Calculated properties

[r²SCAN+rVV10] amorphous silicon oxyfluoride (SiOF) whose F atomic fraction is 7% (represented by Si36F8O68), reaction Si-O + NH3 → Si-NH2 + H-O of one molecule with one Si-O bond, at the saddle point for breaking a typical 1.62 Å bond between the Si under attack (4 O neighbors) and the leaving O (2 Si neighbors, bond angle 141°) (remark: the glass is a bond-switching model): Bader charge of the attacked Si = 3.22 e, Bader charge of the leaving O = -1.54 e, Bader charge of the molecule's N = -1.53 e, Bader charge of the transferred H = 0.56 e